Computed values

homolytic cleavage of the Ga–O bond in gaseous GaO / ωB97M-V//ωB97X-D3(BJ) (remark: not checked against measurements) / BDE(0 K): 4.02 eV
the gas-phase dissociation SnMeBr2 → SnMeBr + Br / ωB97M-V//ωB97X-D3(BJ) (remark: not checked against measurements) / BDE(0 K): 1.93 eV
reaction HfCl2Br2(g) → HfClBr2(g) + Cl(g) / PBE0-D3(BJ)//ωB97X-D3(BJ) (remark: not checked against measurements) / BDE(0 K): 5.18 eV
reaction LaCl3(OH2)(g) → LaCl2(OH2)(g) + Cl(g) / CCSD(T)//ωB97X-D3(BJ) (remark: not checked against measurements) / BDE(0 K): 5.47 eV
the gas-phase dissociation CHFClBr → CHFCl + Br / r2SCAN-D4//ωB97X-D3(BJ) (remark: not checked against measurements) / BDE(0 K): 2.64 eV
the gas-phase dissociation GaMe2(nBu) → GaMe(nBu) + CH3 / ωB97M-V//ωB97X-D3(BJ) (remark: not checked against measurements) / BDE(0 K): 3.25 eV
gas-phase dissociation BMe2I → BMe2 + I / B2GP-PLYP-D3(BJ)//ωB97X-D3(BJ) (remark: not checked against measurements) / BDE(0 K): 3.66 eV
gas-phase dissociation BMe3(NMe3) → BMe3 + NMe3 / ωB97M-V//ωB97X-D3(BJ) (remark: not checked against measurements) / BDE(0 K): 0.66 eV
gas-phase dissociation WF6(PMe3) → WF6 + PMe3 / PBE0-D3(BJ)//ωB97X-D3(BJ) (remark: not checked against measurements) / BDE(0 K): 0.69 eV
reaction LaCl2(g) → LaCl(g) + Cl(g) / B2GP-PLYP-D3(BJ)//ωB97X-D3(BJ) (remark: not checked against measurements; a ground state's spin is unsure) / BDE(0 K): 5.24 eV
the gas-phase dissociation TaCl(OEt) → TaCl + OEt / B2GP-PLYP-D3(BJ)//ωB97X-D3(BJ) (remark: not checked against measurements; a ground state's spin is unsure; spin-contaminated; a structure keeps a stray imaginary mode) / BDE(0 K): 5.60 eV
the gas-phase dissociation W(NtBu)2(NMe2)2 → W(NtBu)(NMe2)2 + NtBu / B2GP-PLYP-D3(BJ)//ωB97X-D3(BJ) (remark: not checked against measurements) / BDE(0 K): 5.71 eV
reaction MoHF5(g) → MoHF4(g) + F(g) / ωB97M-V//ωB97X-D3(BJ) (remark: not checked against measurements) / BDE(0 K): 3.27 eV
gas-phase dissociation GeH2(thf) → GeH2 + THF, thf: tetrahydrofuran / B2GP-PLYP-D3(BJ)//ωB97X-D3(BJ) (remark: not checked against measurements) / BDE(0 K): 0.81 eV
gas-phase dissociation ZnMe(NSi2H6) → Zn(NSi2H6) + CH3 / r2SCAN-D4//ωB97X-D3(BJ) (remark: not checked against measurements) / BDE(0 K): 3.05 eV
gas-phase dissociation InF3(py) → InF2(py) + F, py: pyridine / PBE0-D3(BJ)//ωB97X-D3(BJ) (remark: not checked against measurements) / BDE(0 K): 4.66 eV